DFT results

hexagonal K2Mo3As3 [P-6m2], neutral arsenic on the molybdenum site (site 1 of 2), pure-element reservoirs, 32-atom supercell by r2SCAN → formation energy 1.36 eV
rhombohedral W6Ni7 (10-11) surface [R-3m], thickness t = 12.1 Å by HSE06 → density of states within about 0.2 eV of the Fermi level 0.690 states/eV per atom
α-YSF (100) surface, thickness t = 20.5 Å by HSE06 → mean distance to the nearest neighbour 2.514 Å, distance between the film's outermost nuclei 20.65 Å, shortest distance between two atoms 2.199 Å
monoclinic ZnAl3 [C2/m] by PET-OMat-S (machine-learned potential) → volume 16.2 Å³/atom
Al2Si2O7, slab cut parallel to the (010) plane, around 12 Å in thickness, indices relative to the ordered structure's axes by HLE17 → ionization energy 9.43 eV
orthorhombic Ti6W3Co2Ni [Cmmm] by r2SCAN (remark: doubtful: the cells may be in different spin or electronic states, so their differences needn't come from the stated change) → volume 14.5 Å³/atom
monoclinic Ca5MgS6 (010) surface [C2/m], thickness t = 17.7 Å by HSE12s → electron affinity 1.61 eV
monoclinic CaY3Ni8 [Cm] by PBEsol → density of states within about 0.4 eV of the Fermi level 0.781 states/eV per atom
ScAlO3 [P21/m], (010) surface, 8.1 Å film by r2SCAN → ionization energy 5.61 eV
triclinic RbAg3Br6 [P1] by PET-MAD-S 1.6 (machine-learned potential) → bulk modulus 18 GPa
Hf4Mn2FeCo5 [C2/m] by MACE-MPA-0 (machine-learned potential) → bulk modulus 167 GPa
ZrPtGe [Pnma] by rVV10 → density of states within about 0.4 eV of the Fermi level 0.297 states/eV per atom